Computed values

Crystal & Symmetry & Theory & V/N [A^3/atom] \\
\hline
Al2Ca2SrAs4 & C2/m & HISS & 26.5 \\
NiCaSe2 & Cmcm & HSE06 & 23.2 \\